Calculated properties

When Nb at the coincidence interface of Mo(110) with TiN(001) (most stable site, one solute atom per 0.84 nm², matched at 12:10 surface cells, rotated by 26.2°, TiN strained by -1.9% and -4.1%) is calculated with DFT-r2SCAN (remark: an idealized interface, with no sites tried inside the TiN), the shortest Nb-N distance from the solute is 2.25 Å, the shortest Nb-Mo distance from the solute is 2.59 Å, the shortest Nb-Ti distance from the solute is 2.84 Å, the Bader charge of the Nb solute is 0.72 e and the Voronoi volume of the Nb solute is 17.3 Å³.